DFT results

Task: estimate the r2SCAN+SOC result for MgSc3Ag2 in P4/mmm.
Answer: calculated bandgap 0.0 eV

Task: estimate the r2SCAN+rVV10 result for wulfenite (MoPbO4).
Answer: calculated bandgap 2.9 eV

Task: estimate the rVV10 result for orthorhombic CuRh2Si in Immm.
Answer: calculated bandgap 0.0 eV

Task: estimate the optB86b-vdW result for tetragonal GaZnAu2La in I-4m2 (on the lattice of SrAu2ZnGa).
Answer: calculated bandgap 0.0 eV

Q: What does CAM-B3LYP give for rhombohedral ordered Al0.8Ga0.2N in R-3m?
A: The calculated bandgap is 7.9 eV.

Task: estimate the HISS result for monoclinic Al2Cd4AsPN8 in Pm.
Answer: calculated bandgap 2.9 eV

Task: estimate the HSEsol result for Y4MnFeZn2C2 in I4/mmm.
Answer: calculated bandgap 0.0 eV

Q: What does HSE06 give for orthorhombic In2SeMoO8 in Cmmm?
A: The calculated bandgap is 0.0 eV.

Q: What does HSE06 give for trigonal GePb2 in P3m1?
A: The calculated bandgap is 0.0 eV.

Task: estimate the HISS result for Ca2PtSn in P4/mmm.
Answer: calculated bandgap 0.0 eV

Task: estimate the HSE06 result for cubic ordered CdSe0.25S0.75 in P-43m.
Answer: calculated bandgap 1.9 eV

Q: What does HSE06 give for WAlO4 in C2/m (+2% biaxial strain in the (001) plane, other dimensions held)?
A: The calculated bandgap is 2.2 eV.

Task: estimate the HSE06+D3(BJ) result for monoclinic ordered GeS0.5Te1.5 in Cm (+1.6% biaxial strain in the (001) plane) (remark: doubtful: a label or description may not fit the structure that was computed).
Answer: calculated bandgap 0.4 eV

Task: estimate the SCAN0 result for orthorhombic MgB2C2 in Pnnm (+1.8% shear strain between [010] and [001]) (remark: doubtful: the step to a band edge, which was taken from another method's bands, may not hold here).
Answer: calculated bandgap 3.1 eV

Q: What does PBEsol+U give for rhombohedral TiSrF6 in R-3m?
A: The calculated bandgap is 4.7 eV.

Q: What does r2SCAN give for VRu2 in Immm (-1.6% biaxial strain in the (100) plane)?
A: The calculated bandgap is 0.0 eV.